Simulation summary

Within r2SCAN+rVV10, a free-standing (101) film of 8 cation layers cut from polar orthorhombic (Pca21) HfO2 (polar axis c, 1×2 cell, with 1 × (F⁻ added on the positive face and O replaced by F on the negative face) per 73 Å² cell) (remark: not checked against measurements; includes the effect of the field from its faces' net charge) is found to have a surface excess energy per unit area, averaged over the top and bottom surfaces and referenced to the crystal and free HF and H₂O at 0 K of 1.811 J/m2, an excess energy over the bulk monoclinic (P21/c) polymorph and free HF and H₂O molecules at 0 K of 559.2 meV per cation and a per-pair energy of placing charges on the bare film's surfaces by reaction with HF and elimination of H₂O (negative means energetically favourable) of -5.072 eV.